Simulation summary

CrNbGe in No. 189 / DFT (r2SCAN) / magnetic moment per atom 0.79 μ_B/atom
MgSc5Si in No. 10 / DFT (r2SCAN) / density ρ 2.88 g/cm^3 / energy above the convex hull of competing phases 43 meV per atom / cohesive energy 4.07 eV/atom / total DOS at the Fermi energy 0.65 per eV per atom
FeBaTe3 in No. 5 / DFT (r2SCAN) / calculated lowest direct bandgap 0.68 eV
Pd3Nd2Sb4 in No. 11 / r2SCAN+rVV10 / cell volume per atom 23.2 Å³ per atom
ZrPtY2O6 in No. 12 / DFT (r2SCAN) / modulus of rigidity 70 GPa / E-modulus 187 GPa
FeTlCs2F6 in No. 225 / r2SCAN+U / maximum local magnetic moment 4.08 μB / net magnetization 0.00 T / energy of the lowest non-ferromagnetic order relative to the ferromagnetic state -4 meV per magnetic atom
Ti3Co8ZnSi4 in Pm-3m / DFT (r2SCAN) / maximum local magnetic moment 0.95 μB / net magnetization 0.38 T / abs((N_↑ − N_↓)/(N_↑ + N_↓)) at E_F 100 % / energy of the lowest non-ferromagnetic order relative to the ferromagnetic state 16 meV per magnetic atom
Al2BeO4 (201) surface in No. 62 / DFT (r2SCAN) / surface energy σ 2.04 J m⁻²